Computed values

compound, space group, system, theory, remark, result, experimental value
4H-carborundum, -, "+2.25% biaxial strain in the (0001) plane, other dimensions held", PW91, -, theoretical electronic band gap 2.17 eV, "unstrained SiC (4H, P63mc): band gap = 3.2 eV (298 K)"
TaSiC₂, P6₃mc, at 12 GPa, GGA-PBE, -, DOS at the Fermi level 0.358 states/eV per atom, -
Cd₄Pt₃, C2/m, -1% biaxial strain in the (001) plane, GGA-PBE, -, atomic volume 20.9 A^3/atom, -
SnZnPb₄Te₆, P3̄m1, -, GGA-PBE, doubtful: the cell is unstable against strain in DFT, elastic constant C11 31.57 GPa; elastic constant C12 57.88 GPa; elastic constant C13 30.96 GPa; elastic constant C33 60.90 GPa; elastic constant C44 -3.41 GPa, -